According to PBE, Ge5HfN8 (space group Pm, #6) has an a of 8.204 angstrom, a cell length b of 3.168 angstrom and a unit cell dimension c of 8.239 angstrom.
According to LDA, SrCu2S2 (space group I4/mmm, #139) has a volume per atom of 16.7 Å³/atom.
At the r2SCAN level, the SnSi3 (11-20) surface (space group P3m1, #156) (8.1 Å film, hydrogen-capped) shows a VBM depth below vacuum of 4.92 eV.
According to PBE, the Co2Al5 (001) surface (space group C2/m, #12) (11.9 Å film) (remark: doubtful: it includes the strain energy of another functional's geometry) has a γ_surf of 1.10 J m⁻².
According to LDA, the titanium monosilicide (100) surface (space group Cmmm, #65) (5.4 Å film) (remark: doubtful) has a N(E) within ~0.2 eV of EF of 0.893 states/eV per atom.
According to PET-OMat-S (machine-learned potential), FeCo2Pd (space group P4mm, #99) (remark: without LO-TO splitting) has a highest Γ-point phonon frequency of 245 cm-1.
At the PBE level, B3PN2 (space group Cmc2_1, #36) shows an average distance between P and its 4 nearest neighbours of 1.913 angstrom.
According to vdW-DF-cx, a neutral interstitial hydrogen atom in NbMoSe4 (space group P-3m1, #164) (36-atom cell, from the pure elements) (remark: doubtful: it includes the strain energy of another functional's geometry) has an energy of formation of 0.73 eV.